First-principles data

| Compound | Space group | Method | Result |
|---|---|---|---|
| SrPb2PtO6 | P21/c, #14 | r2SCAN | resistivity times mean free path along worst axis 123 ×10⁻¹⁶ Ω m² |
| ordered W0.5Mo0.5B | I-4m2, #119 | r2SCAN | states at the Fermi level 0.31 per eV per atom |
| FrBa2Zn2F9 | R3m, #160 | r2SCAN shifted to the HSE06 gap + spin-orbit coupling | onset of direct absorption at 1 per μm 7.45 eV; calculated onset above band gap 0.50 eV; onset of direct absorption at 10 per μm 8.73 eV; direct absorption at 589 nm 0.00 per μm; efficiency of an ideal solar cell 0.5 μm thick by direct absorption 0.0 % |
| Cd2NiTeO6 | P21/c | HSE06 | calculated least direct gap 2.87 eV; calculated band gap with spin-orbit coupling 2.87 eV |
| KRhU2S4 | Cmcm, #63 | r2SCAN | site moments (Rh) -0.18 μB; site moments (U) 2.15 μB |
| NaTcCl5 | C2/c, #15 | r2SCAN+rVV10 | electrons per atom (filled shells, Tc 4d) 5.1; band centre from the valence band top (filled shells, Tc 4d) -3.01 eV; electrons per atom (filled shells, Cl 3p) 5.4; band centre from the valence band top (filled shells, Cl 3p) -2.43 eV |
| Sc5Rh4Si10 | P4/mbm | r2SCAN | resistivity times mean free path along worst axis 45.1 ×10⁻¹⁶ Ω m² |
| YIrSi3 | I4mm, #107 | r2SCAN | mean Bader charge (Y) 1.78 e; mean Bader charge (Ir) -2.73 e; mean Bader charge (Si) 0.32 e |
| Pb3MnBr8 | C222, #21 | r2SCAN+U+rVV10 | electrons per atom (filled shells, Pb 6s) 2.0; band centre from the valence band top (filled shells, Pb 6s) -6.82 eV; electrons per atom (filled shells, Pb 6p) 1.4; electrons per atom (filled shells, Mn 3d) 5.2; band centre from the valence band top (filled shells, Mn 3d) -3.54 eV; electrons per atom (filled shells, Br 4p) 5.4 |
| Ge2V2O7 | C2/c, #15 | r2SCAN+U | hole mass (along b) 16 m_e; hole mass (at 23° from the normal to the ab plane) 45 m_e |
| Zn2CoO4 | P4122, #91 | HSE06 | calculated least direct gap 2.31 eV |
| Na4Al3Si3O12(BH4) | P-43n | r2SCAN | elastic constant (C11) 88.5 GPa; elastic constant (C12) 39.8 GPa; elastic constant (C44) 36.9 GPa |